| Compound | Space group | System | Method | Remark | Result |
|---|---|---|---|---|---|
| cubic Y2O3 | Ia-3 | F on O's site next to Ge on Y's site, charge -1, spin 1/2, on the Y site with 6 O at a mean 2.28 Å, about C1 symmetry, nucleus: F with 3 Y at 2.20 to 2.38 Å, part of the defect, 2.93 Å from the atom with the most spin | DD-PBE0 on HSE06 geometries | - | isotropic ¹⁹F hyperfine coupling constant -28.7 MHz; ¹⁹F dipolar hyperfine coupling T (A∥ = A<sub>iso</sub> + 2T) -4.06 MHz; N↑ − N↓ in the atom's Voronoi cell 0.004 electrons |
| In on Hf's site near the interface of amorphous HfO2 on amorphous InGa3Zn2O8 | - | 1.4 Å into the amorphous HfO2 from interface 2, at a site bonded to 6 O | r2SCAN | one site in one model; a metastable level in HSE06; the glass itself may hold the carrier; the same calculation in HSE06 missed its lab check | (0/-1) charge transition level above the a-InGa<sub>3</sub>Zn<sub>2</sub>O<sub>8</sub> VBM 0.19 eV |